Calculated properties

Within r²SCAN for the defects, against the other code's G0W0 band edges, pyrochlore lutetium stannate is found to have a p-type limit of EF − EV(G0W0) of 1.67 eV and an E_CBM(G0W0) − EF at the n-type doping limit of 0.51 eV. Within r²SCAN+rVV10 for the defects, against the other code's G0W0 band edges, BiGaTeO6 (P312) is found to have a p-type limit of EF − EV(G0W0) of 1.14 eV and an E_CBM(G0W0) − EF at the n-type doping limit of 1.20 eV. Within r²SCAN for the defects, against the other code's G0W0 band edges, monoclinic zinc tungsten oxide (P2/c, monoclinic) is found to have a p-type limit of EF − EV(G0W0) of 1.78 eV and an E_CBM(G0W0) − EF at the n-type doping limit of 0.00 eV. cubic pyrochlore yttrium digermanate was studied in r²SCAN for the defects, against the other code's G0W0 band edges, where its p-type limit of EF − EV(G0W0) equals 1.83 eV and its E_CBM(G0W0) − EF at the n-type doping limit equals 0.86 eV. Within r²SCAN for the defects, against the other code's G0W0 band edges, CdAs2O6 (P-31m) is found to have a p-type limit of EF − EV(G0W0) of 1.98 eV and an E_CBM(G0W0) − EF at the n-type doping limit of -0.32 eV. cubic barium strontium oxide (Ba3SrO4) (Pm-3m, cubic) was studied in r²SCAN for the defects, against the other code's G0W0 band edges, where its p-type limit of EF − EV(G0W0) equals 0.79 eV and its E_CBM(G0W0) − EF at the n-type doping limit equals 0.46 eV. Within r²SCAN for the defects, against the other code's G0W0 band edges, hexagonal cesium praseodymium oxide (CsPrO2) (P6_3/mmc, hexagonal) is found to have a p-type limit of EF − EV(G0W0) of 1.10 eV and an E_CBM(G0W0) − EF at the n-type doping limit of 0.68 eV. ferroelectric orthorhombic zirconium oxide was studied in r²SCAN for the defects, against the other code's G0W0 band edges, where its p-type limit of EF − EV(G0W0) equals 1.39 eV and its E_CBM(G0W0) − EF at the n-type doping limit equals 0.05 eV. Within r²SCAN for the defects, against the other code's G0W0 band edges, KAgCO3 (Ibca) is found to have a p-type limit of EF − EV(G0W0) of 0.08 eV and an E_CBM(G0W0) − EF at the n-type doping limit of 1.68 eV. Within r²SCAN for the defects, against the other code's G0W0 band edges, tetragonal dimagnesium titanate (P4_122, tetragonal) is found to have a p-type limit of EF − EV(G0W0) of 2.71 eV and an E_CBM(G0W0) − EF at the n-type doping limit of 0.47 eV. Within r²SCAN for the defects, against the other code's G0W0 band edges, monoclinic Cd2TeO5 (C2/c, monoclinic) is found to have a p-type limit of EF − EV(G0W0) of 1.89 eV and an E_CBM(G0W0) − EF at the n-type doping limit of -0.72 eV. ZrTi2O6 (Pbcn) was studied in r²SCAN for the defects, against the other code's G0W0 band edges, where its p-type limit of EF − EV(G0W0) equals 1.75 eV and its E_CBM(G0W0) − EF at the n-type doping limit equals 0.12 eV. tetragonal hafnium orthosilicate (I4_1/amd, tetragonal) was studied in r²SCAN for the defects, against the other code's G0W0 band edges, where its p-type limit of EF − EV(G0W0) equals 1.62 eV and its E_CBM(G0W0) − EF at the n-type doping limit equals 1.24 eV. Within r²SCAN for the defects, against the other code's G0W0 band edges, monoclinic LaYO2(O2) (Cm, monoclinic) is found to have a p-type limit of EF − EV(G0W0) of 0.67 eV. orthorhombic magnesium zinc oxide (Mg2ZnO3) (Cmcm, orthorhombic) was studied in r²SCAN for the defects, against the other code's G0W0 band edges, where its p-type limit of EF − EV(G0W0) equals 0.73 eV and its E_CBM(G0W0) − EF at the n-type doping limit equals -0.03 eV. anhydrite II (calcium sulphate) was studied in r²SCAN for the defects, against the other code's G0W0 band edges, where its p-type limit of EF − EV(G0W0) equals 1.71 eV and its E_CBM(G0W0) − EF at the n-type doping limit equals 2.90 eV.